First-principles data

## Ba3V2O3S4 (P63)
r2SCAN and PBEsol+U results
remark: signs depend on the cell's orientation
e14 component of the piezoelectric stress tensor: 0.14 C m⁻²
e15 component of the piezoelectric stress tensor: -0.10 C m⁻²
e31 component of the piezoelectric stress tensor: -0.22 C m⁻²
e33 component of the piezoelectric stress tensor: 0.37 C m⁻²

## Ti2Ni2AlSb (titanium nickel aluminum antimonide) (I-42d), holes
HSE06 + spin-orbit coupling results
maximum power factor divided by relaxation time at room temperature: 32 ×10¹⁰ W/(m K² s)
maximum power factor divided by relaxation time at 600 K: 49 ×10¹⁰ W/(m K² s)
maximum power factor divided by relaxation time at 900 K: 50 ×10¹⁰ W/(m K² s)

## Ge3Te2Se (P-3m1)
r2SCAN+rVV10 results
remark: has imaginary modes; without LO-TO splitting
highest-frequency Γ mode without LO–TO splitting: 175 1/cm

## BiTe2 (bismuth telluride) (C2/m)
r2SCAN and r2SCAN+rVV10 results
high-frequency relative permittivity: 21.2
ionic permittivity: 35.8
refractive index: 4.60
birefringence: 1.378
R (below E_g): 0.414
electronic polarisability: 21.9 Å³ per formula unit

## Cu2InAlS4 (copper indium aluminum sulfide) (I-4)
r²SCAN results
u_rms,∥c(S, 298 K): 0.094 angstrom
r.m.s. amplitude of thermal vibration of S transverse to the c-axis at T = 298 K: 0.093 angstrom

## PbSe3 (P21/m)
r2SCAN + spin-orbit coupling results
remark: The undoped crystal's own electrons and holes change the coefficient by 10 μV/K or more up to 10¹⁸ per cm³ at 300 K, up to 10¹⁹ at 600 K and up to 10²⁰ at 900 K, and the second set's often at heavier doping and lower temperature too. Those values hang on the gap, and on giving electrons and holes the same relaxation time. r2SCAN usually makes a gap too narrow. HSE06 gives these bands a gap of 0.39 eV
intrinsic conductivity normalised by the relaxation time τ at room temperature: 0.029 ×10¹⁸ per Ω m s
intrinsic conductivity normalised by the relaxation time τ at 600 K: 0.90 ×10¹⁸ per Ω m s
intrinsic conductivity normalised by the relaxation time τ at 900 K: 3.6 ×10¹⁸ per Ω m s

## Cd4Se3S (Pmn21), at a temperature of 300 K
r2SCAN+rVV10 results
κ_L: 4.5 W/m·K
isotopically pure κ_ph: 4.6 W/m·K
lattice thermal conductivity at a grain size of 100 nm: 2.2 W/m·K
lattice thermal diffusivity α_L: 3.1 mm²/s
C_V: 1.44 MJ/(m³ K)
C_v-weighted anharmonic phonon linewidth as % of frequency: 2.5

## TiRhPdCu intermetallic (Pmmm)
r²SCAN results
free-carrier plasma frequency: 2.8 eV
⟨v_F²⟩^(1/2): 0.46 ×10⁶ m/s
logarithmic average phonon frequency ω_log: 21 meV
ħω̄_2: 23 meV
product λ⟨ω²⟩ of electron-phonon coupling strength and mean-square phonon energy: 51 meV²
phonon energy at which the cumulative electron-phonon coupling λ(ω) reaches half its total: 23 meV

## Ba4Hf3TiO12 (Amm2)
r²SCAN results
high-frequency relative permittivity: 4.48
ionic permittivity: 30.2
refractive index: 2.12
birefringence: 0.039
R (below E_g): 0.128
electronic polarisability: 36.5 Å³ per formula unit

## BiZn2SbO6 (R3), at a temperature of 300 K
r²SCAN results
frequency at 50% cumulative lattice thermal conductivity: 44 1/cm
frequency at 90% cumulative lattice thermal conductivity: 234 1/cm

## GeP (R-3m), at 300 K
r2SCAN+rVV10 results
lattice thermal conductivity κ_L in the a direction: 64 W/m·K
b-direction phonon thermal conductivity k_ph: 64 W/m·K
c-axis lattice thermal conductivity: 8.1 W/m·K

## InAl7N8 (indium aluminum nitride) (Cm), Al 2p3/2 core level
HSE06 results
binding energy below the valence band edge: 71.01 eV

## murdochite-type Ni6MnO8 (Fm-3m)
r2SCAN+U and HSE06 results
position of the strongest infrared absorption band: 423 1/cm
I_IR of the strongest band: 4280 km/mol
total infrared absorption intensity: 8381 km/mol
highest infrared-active longitudinal optical mode frequency: 651 1/cm

## Y3AlC3 (Pmma)
r2SCAN + spin-orbit coupling results
remark: The undoped crystal's own electrons and holes change the coefficient by 10 μV/K or more up to 10²¹ per cm³ at 300 K, up to 10²¹ at 600 K and up to 10²¹ at 900 K, and the second set's often at heavier doping and lower temperature too. Those values, of which some even have their sign reversed, hang on the overlap, and on giving electrons and holes the same relaxation time. r2SCAN can close a real gap. HSE06 gives these bands no gap
a-axis electrical conductivity per relaxation time σ/τ of the undoped material at room temperature: 260 ×10¹⁸ per Ω m s
a-axis electrical conductivity per relaxation time σ/τ of the undoped material at 600 K: 250 ×10¹⁸ per Ω m s
a-axis electrical conductivity per relaxation time σ/τ of the undoped material at 900 K: 250 ×10¹⁸ per Ω m s
σ_b/τ (undoped, 300 K): 290 ×10¹⁸ per Ω m s
σ_b/τ (undoped, 600 K): 290 ×10¹⁸ per Ω m s
σ_b/τ (undoped, 900 K): 280 ×10¹⁸ per Ω m s

## CaGeSe2 (Pm)
HSE06 + spin-orbit coupling results
intrinsic thermopower along the most conductive direction at 600 K: -85 μV/K
intrinsic thermopower along the most conductive direction at 900 K: -74 μV/K
S (undoped, second-best conducting axis, 600 K): -148 μV/K
S (undoped, second-best conducting axis, 900 K): -90 μV/K
thermoelectric power of the undoped crystal along its least conducting principal axis at 600 K: 206 μV/K
thermoelectric power of the undoped crystal along its least conducting principal axis at 900 K: 84 μV/K

## Ba3Te2Se (P-3m1), holes
r2SCAN + spin-orbit coupling results
thermopower at room temperature for a doping level of 1e+18 cm⁻³: 445 μV/K
thermopower at room temperature for a doping level of 1e+19 cm⁻³: 259 μV/K
thermopower at room temperature for a doping level of 1e+20 cm⁻³: 122 μV/K
thermopower at room temperature for a doping level of 1e+21 cm⁻³: 42 μV/K